Calculated properties

Calculations on tin replacing mercury (10-fold site) in monoclinic InHg₁₀Ba₃ in C2/m (1 out of 20) with HSE06 yield a substitution energy of 0.05 eV.
With HISS, we obtain for SrPtAs in I41md an average DOS within approximately ±0.4 eV of the Fermi level of 0.315 states/eV per atom.